filled skutterudite Ru4PrP12 | r2SCAN+D4 | C33: 326 GPa | C44: 114 GPa | C66: 114 GPa
B1 BaS | rev-vdW-DF2 | C33: 104 GPa | C44: 17.9 GPa | C66: 17.9 GPa
half-Heusler BiPdEr | r2SCAN+rVV10 | C33: 149 GPa | C44: 47.1 GPa | C66: 47.1 GPa
rhombohedral Sb2Te3 | r2SCAN | C33: 12.8 GPa | C44: 7.0 GPa | C66: 24.4 GPa